Simulation summary

Within PET-MAD-S 1.6 (machine-learned potential), Nb3C2 [P4/mbm] is found to have an enthalpy of formation of -0.33 eV per atom.

ZnPt₂Fe [No. 123] ((001) in-plane biaxial strain of +2.4%) was studied in BLYP, where its DOS within ~0.2 eV of EF equals 0.457 states/eV per atom, its mean carrier speed at the Fermi energy equals 5.402 10⁵ m/s, its near-EF spin polarization equals -51.15 % and its largest on-site spin moment equals 3.044 μ_B.

Within DFT (PBEsol), Hg₂Cu₉Ge [No. 123] is found to have a V/N of 13.1 A^3/atom.

Within hybrid DFT (HSE06), SnCaCl₆ [No. 149] is found to have a computed minimum direct band gap of 3.955 eV.

MoLa₂O₆ [No. 121] was studied in RPA@r2SCAN (remark: doubtful: it includes the strain energy of another functional's geometry), where its enthalpy of formation equals -2.95 eV per atom.

Within hybrid DFT (HSE06), Hg₃Mg₂S₅ [No. 119] is found to have a computed minimum direct band gap of 1.663 eV and an optical transition energy (median) of 6.392 eV.

WTiGe [No. 129] was studied in DFT (PBEsol), where its V/N equals 15.9 A^3/atom.

C12H8N2O4 [P-1] was studied in rVV10, where its bulk modulus B0 equals 29 GPa.

Within DFT (PBEsol), ZnMg₇ [No. 187] (-1% axial strain in the [1-100] direction) is found to have a lattice constant a of 6.183 angstrom, a unit-cell edge length c of 5.038 angstrom, a calculated density of 2.331 g cm⁻³, an average nearest-neighbor distance ⟨dNN⟩ of 3.062 angstrom, a smallest first-neighbour distance of magnesium of 3.029 angstrom and a first-shell Mg bond distance (max.) of 3.191 angstrom.

ScAuBrI₃ [No. 1] was studied in rVV10, where its calculated density equals 5.092 g cm⁻³, its average nearest-neighbor distance ⟨dNN⟩ equals 2.591 angstrom, its lattice constant a equals 5.965 angstrom, its unit-cell edge length b equals 6.433 angstrom, its unit-cell edge length c equals 7.300 angstrom and its average of the 4 shortest interatomic distances from the Sc site equals 2.706 angstrom.

Within DFT (LDA), BSc₃N₄ [No. 44] is found to have a mh* (harmonic average over directions) of 0.630 m₀.

An isolated sheet of MoWO₆ was studied in TASK, where its mh* (harmonic average over directions) equals 1.156 m₀.

Ni₅Li [No. 155] (without spin polarization) was studied in DFT (PBEsol), where its DOS within ~0.4 eV of EF equals 1.960 states/eV per atom and its ΔE relative to the ferromagnetic (FM) start equals 34.03 meV per Ni atom.

In₂B₂P₃Sb [No. 160] was studied in DFT (r2SCAN), where its enthalpy of formation equals 0.05 eV per atom.

Within mBJ, PbGe₃O₈ [No. 12] is found to have a mh* (harmonic average over directions) of 1.829 m₀.

Within r2SCAN+D3(BJ), SiI3At [Pmn21] (at 6 GPa) is found to have a computed minimum direct band gap of 1.427 eV.